DFT results

In3S [R-3m] | PBEsol | density of states within about 0.4 eV of the Fermi level 0.362 states/eV per atom
LaRh6In5 [Cmmm] | PBEsol | bulk modulus 154 GPa
ε-cobalt monosilicide, vanadium on the Co site, 1 of 16 replaced | r2SCAN (remark: doubtful: the moment doesn't fit the electron count, so bands are partly filled on this k-mesh) | net spin moment of the cell 3.782 μB | largest spin moment on one atom 1.415 μB
Ru2RhAl3 [P4/mmm], neutral Al vacancy (next to 4 Rh and 4 Ru), 24-atom cell, from the pure elements | r²SCAN+SOC | formation energy 4.48 eV
CrWN2 [Cm], In substituting for Cr, 1 in 8 | PBEsol+DMFT | largest lasting moment of a d shell in the paramagnet 2.726 μB | largest instantaneous moment of a d shell 3.063 μB
Ir4Cu [I4/m], (101) surface, 12.8 Å film | MACE-MPA-0 (machine-learned potential) | surface energy 2.66 J/m²
YLF(001) slab [I41/a], d_slab = 8.0 Å | MGGAC | ionization potential 9.46 eV
NbSn2TeS3Se2 [Cm] | rVV10 | density of states within about 0.4 eV of the Fermi level 0.321 states/eV per atom | energy of mixing from NbSn2S4Se2 and NbSn2Te4Se2 in the C2/m structure -5.239 meV/atom
ordered Cd0.5Zn0.25Hg0.25Se0.5Te0.5 [Cm] | r2SCAN (remark: doubtful: it includes the strain energy of another functional's geometry) | formation energy -0.50 eV per atom
LaNiSiN(100) slab [P4/nmm], d_slab = 7.6 Å | PBEsol | work function 3.00 eV
Cd2Hg2ZnSe5 [I-4m2] | PET-MAD-S 1.6 (machine-learned potential) | volume 27.9 Å³ per atom
cadmium sulfide [P42/mnm] | LDA | theoretical band gap 0.97 eV [measured: CdS (wurtzite, P63mc): band gap = 2.5 eV (bulk)]
ordered In0.5Ga0.5P0.875As0.125 [Cm] | optB88-vdW (remark: doubtful: it includes the strain energy of another functional's geometry) | formation energy -0.27 eV per atom
trititanium aluminide [P63/mmc], Cr on the Al site (CrAl), 1 of 6 replaced | r²SCAN+rVV10 (remark: doubtful: the moment doesn't fit the electron count, so bands are partly filled on this k-mesh) | net spin moment of the cell 2.039 μB | largest spin moment on one atom 3.230 μB
calcium copper antimonide (CaCuSb) [P63/mmc], (11-20) surface plane, d_slab = 4.4 Å | GAM | surface energy 0.59 J/m²
rutile vanadium dioxide(110) slab, d_slab = 6.4 Å | PBEsol+DMFT | largest lasting moment of a d shell in the paramagnet 0.727 μB | largest instantaneous moment of a d shell 1.624 μB | mass enhancement of the quasiparticles 2.423
Ba4Mg4PbGe3 [I4mm] | PET-OMAD-S (machine-learned potential) | bulk modulus 31 GPa
CaCu2GeSe4 [I-42m] | r2SCAN | hole mass (harmonic mean over directions) 0.750 m_e
ordered LiTa0.5Nb0.5O3 [Pmm2], S on the O site (SO) (next to 1 Nb), 1 of 18 replaced | HSE06 (remark: doubtful: it includes the strain energy of another functional's geometry) | substitution energy 3.46 eV
Heusler ScCu2Ga [Fm-3m], (110) surface, 10.8 Å film | PBEsol | surface energy 1.60 J/m²
MgAc2O4 [I4/mmm], (100) surface, 9.8 Å film | LDA | theoretical smallest direct gap 2.038 eV
HfTi3C2N2 [R-3m], neutral Ti vacancy (next to 3 C and 3 N), 32-atom cell, from the pure elements | SevenNet-0 (machine-learned potential) | formation energy 5.69 eV
WMoS2Te2 [Pm] | r²SCAN+rVV10 | lattice constant a 5.768 Å | lattice constant b 3.348 Å | lattice constant c 13.70 Å
Au6Zn8Sn [R-3], neutral N interstitial, 30-atom cell | GAM | density of states within about 0.4 eV of the Fermi level 0.268 states/eV per atom
ordered In0.375Ga0.625N [Cm], neutral vacancy on the Ga sublattice (VGa) (site 3 of 3), supercell size: 32 atoms | PBEsol (remark: doubtful: the moment doesn't fit the electron count, so bands are partly filled on this k-mesh) | net spin moment of the cell 2.524 μB | largest spin moment on one atom 0.501 μB
Y5Pd4Ga [P4/mmm], neutral Y vacancy (site 1 of 3), 40-atom cell, from the pure elements | r²SCAN+rVV10 | formation energy 2.59 eV
zirconium titanium molybdenum carbide (Zr3TiMoC5) [Cm], neutral B interstitial (B_i), supercell size: 30 atoms | HSE06 | density of states within about 0.4 eV of the Fermi level 0.188 states/eV per atom
NaBH3 [P-1], K on the Na site (KNa), 1 of 12 replaced | r²SCAN+D3(BJ)-ATM | theoretical widest gap near the Fermi level 5.201 eV | theoretical gap between filled and empty levels 5.201 eV
cubic indium arsenide [F-43m], Ti on the In site (TiIn), 1 of 16 replaced | r2SCAN (remark: doubtful: the run may have ended in a false, metastable or unconverged electronic or spin state) | substitution energy 0.21 eV
Pd2B [Pnnm] | HSE06 | density of states within about 0.4 eV of the Fermi level 0.205 states/eV per atom
TaNbNi intermetallic [Fddd], (010) surface plane, d_slab = 4.2 Å | r2SCAN | mean distance to the nearest neighbour 2.512 Å | distance between the film's outermost nuclei 2.846 Å | shortest distance between two atoms 2.425 Å
Ni3Cu5In4 [P-3m1], (10-10) surface, 11.1 Å film | r²SCAN+rVV10 | density of states within about 0.2 eV of the Fermi level 0.489 states/eV per atom